DFT (PBE) predicts that LaAl₂Ge₂ (112̄0) [P3̄m1] (thickness t = 6.5 Å) has a vacuum work function of 3.63 eV.
DFT (PBEsol) predicts that a thin (001)-oriented layer of dicalcium cuprate (≈12 Å thick, Ca → Mg substitution at the outermost Ca sites) has a vacuum work function of 4.02 eV.